[HSE06] PdAuAg, film with its surfaces parallel to the (100) planes, slab thickness of about 9 Å, indexed in the ordered cell, Ag atoms nearest the surface replaced with Mg: average DOS within approximately ±0.2 eV of the Fermi level = 0.296 states/eV per atom
[HSE06] HfPd3 (space group R-3m), (0001) surface, 18.3 Å film: computed band gap = 0.00 eV
[PBEsol] Pt2I3Br2Cl (space group P1): formation energy = -0.40 eV atom⁻¹
[LDA] ZrTi5C6 (space group P-3m1), neutral Ti vacancy (site 2 of 3), 48-atom cell, from the pure elements (remark: doubtful: it includes the strain energy of another functional's geometry): E_f = 9.80 eV
[LDA] K₂Li₂SnTe₄ (1 1 0) (space group Fmm2), thickness t = 4.3 Å (remark: doubtful: it includes the strain energy of another functional's geometry): γ_surf = 0.34 J/m^2
[AM05] Ca₂Au₂Cu (1 0 0) (space group Immm), thickness t = 6.3 Å: computed band gap = 0.00 eV
[r2SCAN] CdIn₂S₂Se₂ (space group C2), neutral Cd vacancy (V_Cd), calculated in a cell of 35 atoms: total magnetic moment per cell = 2 μ_B, largest atomic spin magnetic moment = 0.401 μ_B
[HISS] Sr₂MgTeO₆ (space group C2/m), O-site Cl (Cl_O) (5-fold site), substituted fraction x = 1/24: computed maximum gap around the Fermi energy = 3.005 eV, computed energy gap between occupied and unoccupied states = 1.661 eV, total magnetic moment per cell = 1 μ_B, largest atomic spin magnetic moment = 0.160 μ_B
[r2SCAN] Ga₃NPAs (space group P3m1), As-site S (S_As) (site 1 of 2), substituted fraction x = 1/8: length of lattice vector a = 3.702 Å, lattice parameter c = 18.16 Å, average bond length at the dopant site (4 nearest neighbors) = 2.411 Å, relative change in mean atomic volume = 0.238 %
[MS2] Fe2Si3 (space group P-3m1), neutral Si-on-Fe antisite, 30-atom cell, Si-rich (remark: doubtful: it includes the strain energy of another functional's geometry): E_f = 0.91 eV
[PBEsol] Cr₃Rh₄ (1 0 0) (space group C2/m), thickness t = 8.2 Å (remark: doubtful): magnetic moment per atom = 0.12 μB per atom
[vdW-DF2] La4RuAu (space group C2/c) (remark: doubtful: it includes the strain energy of another functional's geometry): formation energy = -0.42 eV atom⁻¹
[AM05] ordered AlAs₀.₄Sb₀.₆ (space group R3m), neutral Al vacancy (V_Al) (site 1 of 5), calculated in a cell of 40 atoms (remark: doubtful: the moment doesn't fit the electron count, so bands are partly filled on this k-mesh): total magnetic moment per cell = 0.729 μ_B, largest atomic spin magnetic moment = 0.146 μ_B
[rVV10] Ge₄Bi₃InTe₁₀ (space group Pm), neutral Te vacancy (V_Te) (site 5 of 10), 36-atom cell, μ_i = μ_i(pure element): E_f = 1.24 eV
[PBEsol] NiBi₂O₆ (0 0 1) (space group P4₂/mnm), thickness t = 9.8 Å: average DOS within approximately ±0.2 eV of the Fermi level = 0.458 states/eV per atom, spin polarisation near the Fermi level = -38.22 %, largest atomic spin magnetic moment = 0.131 μ_B
[LDA] ordered Cu₂Zn₀.₅Cd₀.₅AlTe₄ (space group Amm2) (remark: doubtful: it includes the strain energy of another functional's geometry): formation energy = -0.10 eV atom⁻¹